Compound & Case & Method & Remark & Voronoi spin population of the atom [electrons] & l = 1 component of the spin population in the atom's PAW sphere [electrons] & d-orbital spin population in the atom's PAW sphere [electrons] \\
\hline
Si-I & substitutional boron atom next to a substitutional aluminum atom, charge -1, spin 1/2, about C3v symmetry, nucleus: Si with 4 Si at 2.36 to 2.37 Å, 5.75 Å from the atom with the most spin, mean of 3 alike & DFT-HSE06 & probably depends on the cell's size & 0.011 & 0.004 & 0.001 \\